orthorhombic Au4Al (Cmmm, No. 65), (010)-oriented surface, film thickness 14.6 Å
functional: MS-B86bl
computed E_g: 0.00 eV
experiment: bulk Au4Al (cubic): band gap 0 eV (metallic, no gap)

monoclinic Ti4TaGe3 (C2/c, No. 15)
functional: r²SCAN
length of lattice vector a: 11.25 Å
lattice constant b: 9.995 Å
cell length c: 5.166 Å